Crystal & Symmetry & Case & Method & Migration barrier for O by vacancies along the easiest path, by a learned potential [eV] \\
\hline
Li2CuW2O8 & P-1, triclinic & ion: O, by: vacancy, directions: 1 & a learned potential (on structures that it relaxed and DFT didn't) & 1.00 \\
Bi2O2(TeO3) & Aem2, orthorhombic & ion: O, by: vacancy, directions: 1 & a learned potential (on structures that it relaxed and DFT didn't) & 0.36 \\
double perovskite Sr2DyTaO6 & - & ion: O, by: vacancy, directions: 1 & a learned potential (on structures that it relaxed and DFT didn't) & 1.24 \\
MnAl2O4 spinel & Fd-3m, cubic & ion: O, by: vacancy, directions: 1 & a learned potential (on structures that it relaxed and DFT didn't) & 0.82 \\
FeGaTeO6 & P-31c, trigonal & ion: O, by: vacancy, directions: 1 & a learned potential (on structures that it relaxed and DFT didn't) & 2.05 \\
orthorhombic LaScO3 & Pnma & ion: O, by: vacancy, directions: 1 & a learned potential (on structures that it relaxed and DFT didn't) & 0.76 \\
LiNiMnO4 & Imma & ion: O, by: vacancy, directions: 1 & a learned potential (on structures that it relaxed and DFT didn't) & 1.68 \\
ZnNi9O10 & P-1, triclinic & ion: O, by: vacancy, directions: 1 & a learned potential (on structures that it relaxed and DFT didn't) & 3.04 \\